First-principles data

Calculations on a shorted capacitor of polar (Pca21) ZrO2 (001) between Ti-ended TiN(111) electrodes (8 cation planes thick, rock-salt TiN strained to fit the film, abrupt single-domain model, polarization counted from cubic fluorite, with 1 O removed for each outermost cation at its top interface, polarized away from the top interface, planes counted from the interface that the polarization points away from) with r²SCAN+rVV10 (remark: not checked against measurements) yield a mean Bader charge per cation in cation plane 7 of 2.64 e and a mean Bader charge per cation in cation plane 8 of 1.92 e.

With r²SCAN+rVV10, we obtain for a shorted capacitor of polar (Pca21) Hf0.5Zr0.5O2 (001) between Mo(110) electrodes (8 cation planes thick, ordered alloy, bcc Mo strained to fit the film, abrupt single-domain model, polarization counted from cubic fluorite, polarized from bottom to top, with one added H atom in the top electrode, one per 79 Å², neutral cell, planes counted from the interface that the polarization points away from) (remark: not checked against measurements) a mean Bader charge per cation in cation plane 7 of 2.66 e and a mean Bader charge per cation in cation plane 8 of 2.25 e.